{"formula": "SnSi4Ge11", "sg": "Pm", "xc": "PBEsol", "energy of mixing from Sn5Ge11 and Si5Ge11 in the Pm structure [meV/atom]": 10.95}